First-principles data

compound; system; method; remark; result
α-quartz SiO₂; (N_O–Fᵢ) defect complex, charge 0, atom: F with 1 N at 1.45 Å, part of the defect; r2SCAN ΔSCF; such values missed their lab check, which had only other elements; "F 1s BE shift referenced to the fluorine-on-oxygen defect with charge +1 -3.95 eV; initial-state F 1s binding-energy shift with respect to the F_O defect with charge +1 -3.11 eV; core-hole screening contribution to the F 1s binding-energy shift with respect to substitutional F_O with charge +1 -0.84 eV"
bare monoclinic HfO2(-111); F atom (bonded to C, and to Hf of the surface) of intact adsorbed CF4, coverage 0.76 per nm²; r2SCAN ΔSCF on r2SCAN+rVV10 geometries; not checked against measurements; "ΔBE(F 1s) vs. F bonded to C in CF₄(g) -0.53 eV; initial-state F 1s chemical shift referenced to C-bonded F in the free CF₄ molecule 1.10 eV; final-state effect on the F 1s core-electron binding energy shift from F bonded to C in gaseous CF₄ -1.63 eV"
clean (0001) face of Al₂O₃ in the alpha phase; "F atom (in F4Mo; bonded to Mo, and to Al of the surface) of reacted MoF6 (split into F4Mo (on Al and O) and 2 × F (on Al)), coverage 0.73 per nm²"; HSE06 ΔSCF on r2SCAN+rVV10 geometries; "not checked against measurements; other products may be lower"; ΔBE(F 1s) vs. F bonded to Mo in MoF₆(g) -2.13 eV
hydrogen-passivated Si(100)-2×1 surface with a single H on every dimer atom; "F atom (bonded to Ta; F-Ta 1.84 Å) of intact adsorbed TaF5, coverage 0.85 per nm²"; r2SCAN ΔSCF on r2SCAN+rVV10 geometries; not checked against measurements; "F 1s core-level shift relative to F bonded to Ta in gas-phase TaF₅ (heavy-atom neighbor at 1.84 Å) -1.99 eV; initial-state part of the F 1s shift (relative to F bonded to Ta in gaseous TaF5, 1.84 Å from its heavy neighbour) -0.29 eV; final-state (screening) part of the F 1s shift (relative to F bonded to Ta in gaseous TaF5, 1.84 Å from its heavy neighbour) -1.70 eV"